Computed values

tetragonal BaInSiF [P4/nmm, no. 129] by r2SCAN+D3(BJ)-ATM+SOC → density of states within about 0.2 eV of the Fermi level 0.114 states/eV per atom
tetragonal SrAg2P2 [I4/mmm, no. 139] by HSE06 → density of states within about 0.2 eV of the Fermi level 0.210 states/eV per atom
tetragonal WPd3 [I4/mmm, no. 139], +1% uniaxial strain along [110] by r²SCAN → density of states within about 0.2 eV of the Fermi level 0.628 states/eV per atom, mean Fermi velocity 4.129 10⁵ m/s, energy relative to the unstrained cell 1.317 meV/atom, uniaxial stress, positive in tension 2.742 GPa
monoclinic Li2MgSnTe4 [P2/m, no. 10] by r2SCAN+SOC → density of states within about 0.2 eV of the Fermi level 0.373 states/eV per atom